First-principles data

We ran GGA-PBEsol on Ti₂Ta₅Hf in I4/mmm and found that its calculated band gap is 0.00 eV. When InSbO₃ in R3m (at 4.5 GPa) is calculated with r2SCAN+rVV10, the volume is 14.8 Å³ per atom.